Formula	Space group	Case	Method	Remark	Net moment [μB per atom]
VMn₂Si	P4/mmm	+1.5% biaxial strain in the (001) plane	vdW-DF2	-	0.23
sodium iron trifluoride (NaFeF₃)	Cmcm	-1% uniaxial strain along [010]	DFT-PBEsol	-	0.80
Ti₃WRu₃Co	P4mm	-	DFT (r2SCAN)	-	0.26
VCdBr₄	C2/m	spins 120° spiral	HSE06+D3(BJ)	-	0.00
Sr₂UNiO₆	Fm3̄m	-	hybrid DFT (HSE06)	-	0.20
C₁₄H₂₂CuN₄	P1̄	at 0.5 GPa	DFT (LDA)	-	0.02
Al₂CuInO₅	P3m1	on the lattice of Sc2CuInO5	hybrid DFT (HSE06)	doubtful: the k-mesh, or the interpolation on it, may be too coarse	0.01
Li2CrCl4	C2/m	-	DFT (r2SCAN)	-	0.00